Calculated properties

Within CCSD(T) with measured sublimation enthalpies, the reaction Ru(EtCp)(dmpd)(g) + 6 HCHO(g) → Ru(s) + 7 C2H2(g) + 6 CO(g) + 9 H2(g) (dmpd: 2,4-dimethylpentadienyl) is found to have a reaction enthalpy ΔH at T = 298 K of 15.30 eV.

The reaction Zr* + 4 F* + 2 HBr(g) → Zr vacancy + ZrF2Br2(g) + 2 HF(g) at a top Zr atom (originally bonded to 6 F) on (-111) face of β-ZrF4 (A = 1.80 nm² per surface cell) was studied in RPBE//r2SCAN+rVV10 (remark: r2SCAN+rVV10 missed its lab check on which materials etch), where its overall energy of reaction per atom etched equals 0.99 eV.

the gas-phase EI fragmentation Si(O)H + e⁻ → [SiH]⁺ + O + 2e⁻ was studied in r2SCAN-D4//ωB97X-D3(BJ) (remark: not checked against measurements), where its thermodynamic energy threshold E_thr at 0 K equals 14.43 eV.

A Zn atom (neighbours O at 1.93, 1.93, 2.15 and 2.27 Å; H at 1.80 Å; nearest metal Zn at 2.96 Å; 1.8 Å from the defect) at interstitial H (charge 0; as H on metal; nearest metals Zn at 1.8 Å, Zn at 1.8 Å, Zn at 2.5 Å, Zn at 2.6 Å and Ga at 2.8 Å) in a-InGaZnO4 at a low density of 5.53 g/cm³ was studied in HSE06 on r2SCAN geometries (remark: a learned potential made the glass; the structure isn't a minimum in HSE06; the isotropic part lacks core polarization; this form is never the stable one in HSE06), where its contact hyperfine coupling to the Zn-67 nucleus equals -23.4 MHz, its ⁶⁷Zn hyperfine tensor eigenvalue closest to zero equals -5.6 MHz, its intermediate-magnitude principal value of the ⁶⁷Zn hyperfine tensor equals -31.6 MHz and its principal value of A(⁶⁷Zn) with the largest magnitude equals -33.0 MHz.

Within ωB97X-D3(BJ), the gas-phase abstraction Ru(C6H6)(chd) + OH → Ru(cyclo[CH2CHCHCHCHCH])(C6H6) + H2O (chd: 1,3-cyclohexadiene) is found to have a molar activation entropy from infinitely separated reactants along the doublet reaction path at 1 bar and 298 K of -155.8 J/(mol K) and a change in zero-point energy on going from the free reactants to the doublet transition state of -2.9 kJ/mol.

Within r2SCAN-D4//ωB97X-D3(BJ), the gas-phase DEA channel Mo(OH)3 + e⁻ → Mo(OH)2⁻ + OH (remark: not checked against measurements) is found to have a thermodynamic energy threshold E_thr at 0 K of 3.88 eV.

Within PBEsol at r2SCAN's lattice, a C atom occupying an O lattice site paired with a Ca atom occupying a Hf lattice site in monoclinic HfO2 (charge -1, at a 3-fold site of O, C1 symmetry, local vibrational mode: the only one) (remark: its lab check passed, but had no case like this) is found to have a harmonic frequency of 906 cm^-1.

single Pt atom on freestanding 1H-phase MoS2 monolayer with two S vacancies on opposite faces at nearest sites was studied in rev-vdW-DF2 on r2SCAN+rVV10 geometries (remark: the same calculation in r2SCAN+rVV10 missed its lab check), where its adsorption energy at the most stable site, relative to the isolated atom (positive = bound) equals 5.42 eV, its transition-state energy for penetration relative to the free atom equals -2.68 eV, its energy change from an adatom on the pristine sheet to the most stable site equals -2.34 eV and its transition-state energy for passing through the sheet, relative to an adatom on the pristine sheet equals 0.40 eV.

Within HSE06, an interstitial Cl atom in O3W [P21/c, #14] (remark: a lower state may be missing; the host's gap is unsure; this method missed its lab check) is found to have a (3+/+) thermodynamic transition level above the valence band edge of 1.49 eV, a (3+/+) thermodynamic transition level below the conduction band edge of 1.62 eV, a (+/-) thermodynamic transition level above the valence band edge of 2.51 eV and a (+/-) thermodynamic transition level below the conduction band edge of 0.60 eV.

Within r2SCAN+rVV10, the surface formed by adsorbing HCl on bare MgO(100) at an areal density of 0.7 nm⁻² (A = 1.41 nm² per surface cell) is found to have an initial-state mean Bader charge of the surface oxygen atoms that go on to bond 1 added H of -1.74 e, a q_O from Bader analysis, averaged over surface O with 1 bonded added H, after modification of -1.57 e, a pre-modification average O–Mg back-bond distance (bonds that remain unbroken) at surface O sites that bind 1 added H of 2.103 Å and a mean bond distance from surface O carrying 1 added H to its back-bonded Mg neighbours, intact bonds, after modification of 2.212 Å.

Within ωB97M-V//r2SCAN+rVV10, (benzene)(1,3-cyclohexadiene)ruthenium adsorbed on a-Ta2O5 slab with 4.7 surface OH per nm² (slab cell with a surface area of 1.27 nm²) (remark: not checked against measurements; one patch of a glass that a learned potential made; the slab has a lower form) is found to have a molecular adsorption energy (negative if bound) of -1.37 eV.

Within ωB97M-V//ωB97X-D3(BJ), gaseous Al(NH2) (name: amidoaluminium) (remark: not checked against measurements) is found to have an adiabatic ionization energy (AIE) of 8.49 eV.

Within ωB97M-V//r2SCAN+rVV10 with a CCSD(T) cluster correction, the etch step (*O)SiF3 + HF(g) + H2O(g) → *OH + H2O(g) + SiF4(g) (HF breaking the last Si-O back bond, with H2O as the proton's relay; once the site has reacted with 2 HF) on amorphous SiO2 surface bearing 4.1 OH per square nanometre (initial first coordination shell of one Si: F at 1.56, 1.57, 1.57 Å and O at 1.60 Å, in-plane cell area 1.45 nm²) (remark: not checked against measurements; one patch of a glass that a learned potential made; one site of one small amorphous model; the surface is metastable, as it has a lower form) is found to have a combined adsorption energy of the two reactant molecules before reaction (negative = exothermic) of -1.06 eV, a ΔE_rxn (separated reactants → separated products) of -0.18 eV, an E(adsorbed products) − E(separated reactants) of -0.77 eV and an energy to desorb both gaseous products of 0.60 eV.

Within r2SCAN + spin-orbit coupling, Ba2Ge4Pd5 [Cmce, #64] (r2SCAN-relaxed structure, c < a < b) is found to have a ρ₀λ product along a (constant mean free path approximation) of 30.1 ×10⁻¹⁶ Ω m², a resistivity–mean free path product for transport along b, constant-λ approximation of 48.1 ×10⁻¹⁶ Ω m², a ρ₀λ product along c (constant mean free path approximation) of 21.5 ×10⁻¹⁶ Ω m² and a ρ·λ (constant-MFP model, with ρ taken as 3/Tr σ) of 29.8 ×10⁻¹⁶ Ω m².

Within r2SCAN+rVV10, the Mo(110)/w-AlN(0001)/Mo(110) capacitor in short circuit (10 cation planes thick, bcc Mo strained to fit the film, abrupt single-domain model, planes counted from the interface that the polarization points away from) (remark: not checked against measurements) is found to have an average Bader charge of the cations in cation plane 1 of 2.38 e, an average Bader charge of the cations in cation plane 2 of 2.40 e, an average Bader charge of the cations in cation plane 3 of 2.40 e, an average Bader charge of the cations in cation plane 4 of 2.40 e, an average Bader charge of the cations in cation plane 5 of 2.40 e and an average Bader charge of the cations in cation plane 6 of 2.40 e.

a Si dangling bond (backed by three Si) near the interface of Al-doped HfO2/SiO2 on Si(001) (0.7 Å into the Si from interface 4, the lower (001) face of Si against SiO2, Fermi level at the VBM of Si, against H2 molecules) was studied in HISS (remark: one site in one model; not checked against measurements), where its defect formation energy from the H-passivated site, charge state +1 equals 0.97 eV, its defect formation energy from the H-passivated site, charge state 0 equals 1.16 eV and its defect formation energy from the H-passivated site, charge state -1 equals 2.47 eV.

Within PBEsol ΔSCF on r2SCAN+rVV10 geometries, an O atom (in C7H6O; bonded to C, and to Si of the surface) of reacted benzaldehyde (inserted into a surface Si-N bond) on NH2/NH-terminated a-Si3N4 (4.3 NH2 nm⁻², 4.3 NH nm⁻²) (θ = 0.86 nm⁻²) (remark: not checked against measurements; one small patch, and a learned potential made the glass; the surface is metastable, as it has a lower form; other products may be lower) is found to have a core-level O 1s binding-energy shift (relative to O bonded to C in gaseous benzaldehyde) of -0.93 eV.

the initially bare monoclinic ZrO2 (-111) surface at a HBr coverage of 0.8 nm⁻² (A = 1.33 nm² per surface cell) was studied in r2SCAN+rVV10, where its initial-state mean Bader charge of the surface zirconium atoms that go on to bond 1 added Br equals 2.65 e, its q_Zr from Bader analysis, averaged over surface Zr with 1 bonded added Br, after modification equals 2.63 e, its pre-modification average Zr–O back-bond distance (bonds that remain unbroken) at surface Zr sites that bind 1 added Br equals 2.115 Å and its mean bond distance from surface Zr carrying 1 added Br to its back-bonded O neighbours, intact bonds, after modification equals 2.165 Å.

The reaction SiH3Cl(g) → SiH2Cl* + H* (dissociative adsorption; SiH2Cl goes to the Ge atom and H to the Si atom) at the two atoms of one dimer (bare Si and bare Ge) on H-terminated Si(001)-(2×1) except at the reaction site (lateral cell area of 2.36 nm²) was studied in ωB97M-V//r2SCAN+rVV10 (remark: not checked against measurements), where its energy of adsorption before reaction, with negative values for bound states equals -0.50 eV and its reaction energy from separated reactants to product equals -2.30 eV.

Within scalar-relativistic MP2, an isolated Be⁰–O⁰ atom pair (lowest electronic state obtained, classical binary collision, repulsive part of the potential only, energy in the centre-of-mass frame) (remark: not checked against measurements; less sure, as one determinant describes the pair poorly) is found to have an elastic momentum-transfer cross section Q_m at 3000 eV of 0.0495 Å².

the addition MoO2Cl2(g) + HCHO(g) → Mo(HCOO)(OH)Cl2(g) was studied in ωB97M-V//ωB97X-D3(BJ), where its Eckart-barrier tunneling enhancement factor at the highest saddle point of the singlet route at 100 °C equals 22, its Eckart-barrier tunneling enhancement factor at the highest saddle point of the singlet route at 200 °C equals 4.2, its Eckart-barrier tunneling enhancement factor at the highest saddle point of the singlet route at 300 °C equals 2.4 and its Eckart-barrier tunneling enhancement factor at the highest saddle point of the singlet route at 400 °C equals 1.8.

Within r2SCAN, interstitial H at the threading edge (a-type) dislocation in CSi [P63mc, #186] (4H crystal, dislocation running along [0001], b = 1/3⟨11-20⟩, plane of glide (1-100), energetically preferred core of those found, line coverage of one defect per 10.1 Å) is found to have a nearest-neighbor distance of H in bulk, q = +1 of 1.11 Å and a Löwdin charge of H in the bulk, charge state +1 of 0.26 e.

Si–N bond cleavage in Si(NH2)3-NHCH3 (a cluster model of SiCN) by HF in aqueous solution (microsolvated by 3 extra waters, 1 mol/L etchant, associative route) was studied in B3LYP-D4/C-PCM (remark: this method missed its lab check; ωB97M-V's Si-N barriers are far below those from measured etch rates), where its Gibbs free energy rise ΔG (25 °C, between the two barrier-defining points of ωB97M-V) equals 19.1 kJ/mol.

Within rev-vdW-DF2, CH3CH2CH3 adsorbed on Rh(111) is found to have a ZPE change on adsorption of -0.03 eV, a net charge of the adsorbed species by Bader analysis of 0.00 e, a ΔΦ_ads at an area of 1.01 nm² per adsorbate of -0.47 eV and a wavenumber of the stiffest harmonic adsorbate mode of 2999 cm^-1.

The reaction 2 As (top layer) → As2(g) + a dimer vacancy (desorption of a group V dimer) at the two atoms of one dimer (bare As and bare As) on clean Si(001)-2x1 (lateral cell area of 2.36 nm²) was studied in HSE06-D3(BJ)//r2SCAN+rVV10 (remark: not checked against measurements; its electronic state is in doubt), where its ΔE_rxn (separated products) equals 5.95 eV.

the BF adsorbate on Mo(110) was studied in optB88-vdW//rev-vdW-DF2 (remark: the same calculation in rev-vdW-DF2 missed its lab check), where its formation energy E_f with respect to gaseous BH3, HF and H2 equals -2.57 eV.

Within harmonic transition-state theory on RPBE//rev-vdW-DF2, the elementary step SiCl4* → SiCl3* + Cl* on NiSi(111) (Ni/Si termination, Si precoverage 2.6 nm⁻²) (lateral cell area: 1.16 nm²) (remark: may be too fast, as any rise to the separated fragments isn't counted) is found to have a log10 of the reactive sticking probability at 300 °C of -13.5.

the reaction cyclo[CH(Si)CHCHCHCH]* → (Cp)* + Si* on Si/Ti-terminated C54-TiSi2(131) (axes a < b < c) was studied in RPBE//rev-vdW-DF2 (remark: the saddle is mainly another motion than the bond's breaking), where its activation barrier relative to the adsorbed reactant equals 0.20 eV.

a free-standing (100) film of 6 cation layers cut from polar orthorhombic (Pca21) Hf0.5Zr0.5O2 (polar axis c, Hf and Zr in alternate planes, 1×2 cell, bare, doped with 2 Y for Hf and 1 O vacancy per 51 Å² cell, dopants in the second cation layer at the face with the lower vacuum level before doping) was studied in r2SCAN+rVV10 (remark: this method missed its lab check; the doped film is only metastable; the doped film is only metastable with the dopants in the middle), where its yttrium segregation energy with respect to the slab center (negative values favor segregation) equals -0.070 eV per Y.

Within HSE06-D3(BJ)//r2SCAN+rVV10, the reaction PH3(g) + Cl* → PH2* + HCl(g) (exchange with a surface group; the two bonds swap partners) at a surface Si atom on Cl-terminated Si(001)-(2×1) (lateral cell area of 2.36 nm²) (remark: not checked against measurements; includes a rearrangement after desorption) is found to have an overall activation energy, largest rise from any state to a later one, with desorption included of 0.88 eV.

gaseous Rh(Me-amd)(CO) (name: carbonyl(N,N'-dimethylacetamidinato)rhodium) was studied in ωB97M-V//ωB97X-D3(BJ) (remark: not checked against measurements), where its VIE equals 7.17 eV, its adiabatic ionization energy (AIE) equals 6.83 eV, its EA (vertical) equals 0.49 eV and its electron affinity E(optimized neutral) − E(optimized anion) equals 1.04 eV.

the gas-phase EI fragmentation RuClBr3 + e⁻ → [RuBr3]⁺ + Cl + 2e⁻ was studied in ωB97M-V//ωB97X-D3(BJ) (remark: not checked against measurements; a ground state's spin is unsure), where its thermodynamic energy threshold E_thr at 0 K equals 11.76 eV.